DFT-PBEsol run on NiCu5 (Amm2), neutral Cu vacancy (site 1 of 5), 36-atom cell, Ni-rich finished: defect formation energy = 1.46 eV
DFT-HSE06 run on orthorhombic calcium metagermanate perovskite, hydrogen atom occupying an oxygen lattice site (5-fold site), substitution level 1/24 finished: calculated largest spacing between adjacent energy levels near the Fermi level = 3.748 eV, calculated HOMO-LUMO gap = 0.000 eV
PET-OMat-S (machine-learned potential) run on Ni3Cu2Al3 (P-1) finished: average volume per atom = 12.1 Å³ per atom
HSE12 run on Sn5BiSe6 (C2/m), (010) slab, d_slab = 12.4 Å finished: electronic DOS in a window of about ±0.2 eV centered on the Fermi energy = 0.233 states/eV per atom
DFT-HSE06 run on Ga4NP3 (P3m1), (11-20) slab, d_slab = 9.2 Å finished: calculated band gap = 1.89 eV
MACE-MPA-0 (machine-learned potential) run on BeHgZn3Te5 (Imm2) finished: E_form = -0.39 eV per atom
r²SCAN+D3(BJ) run on BiGaO3 (Pnma), (001) surface, 10.8 Å film (remark: doubtful: the cells may differ in a second way, such as a distortion that only some of them made, so their differences needn't come from the stated change) finished: calculated smallest direct gap = 2.916 eV
PET-MAD-S 1.6+D3(BJ) (machine-learned potential) run on Cu3AgCd2Ge2Te8 (C2) finished: average volume per atom = 29.0 Å³ per atom